Simulation summary

[r²SCAN+rVV10//rev-vdW-DF2] the reaction Ir(CH2CHCHCH)* → Ir* + CH2CHCHCH* on Ir(100) (remark: the same calculation in rev-vdW-DF2 missed its lab check): barrier height from the adsorbed reactant to the transition state = 0.74 eV
[rev-vdW-DF2] the reaction Rh(cod)(Cp)* → Rh(cod)* + (Cp)* on Rh(211) precovered with 7.9 O per nm², 1.78 nm² cell, cod: 1,5-cyclooctadiene (remark: this method missed its lab check on clean surfaces' barriers; the surface itself rearranges; the layer rearranges into a higher form than its reference, and a lower one may exist; an adsorbate's ring lies on the surface, and has nearly left its metal; the top lies below the separated reactants or products): barrier height from the adsorbed reactant to the transition state = -0.03 eV
[rev-vdW-DF2] CH₂C(CH)CH₂_ads → CH₂C(C)CH₂_ads + H_ads on aluminum-terminated NiAl(100) (remark: this method missed its lab check; an H atom lies under the surface at this top, so a lower path may exist; a much lower path may exist): barrier height from the adsorbed reactant to the transition state = 1.78 eV
[r²SCAN+rVV10//rev-vdW-DF2] CH₃CH(CH₃)OH(a) → CH₃CH(CH₂)OH(a) + H(a) on the Ru(0001) surface with a preadsorbed oxygen density of 9.8 atoms/nm², surface cell area 1.02 nm² (remark: the same calculation in rev-vdW-DF2 missed its lab check on clean surfaces' barriers; the barrier may be too high, as the path starts above the reactants' lowest state): barrier height from the adsorbed reactant to the transition state = 0.96 eV, ΔΔE_TS (covered − clean, each vs. gas phase) = 0.03 eV
[r²SCAN+rVV10//rev-vdW-DF2] HCOOH(a) → HCOO(a) + H(a) on the Mo(321) surface with a preadsorbed bromine density of 6.3 atoms/nm², surface cell area 1.11 nm² (remark: the same calculation in rev-vdW-DF2 missed its lab check on clean surfaces' barriers): barrier height from the adsorbed reactant to the transition state = 0.41 eV, Ea,rev (from separately adsorbed products) = 1.45 eV, ΔΔE_TS (covered − clean, each vs. gas phase) = 0.62 eV
[RPBE//rev-vdW-DF2] reaction Ru(OH)* → Ru* + OH* on Al/Ru-terminated RuAl(110): barrier height from the adsorbed reactant to the transition state = 0.75 eV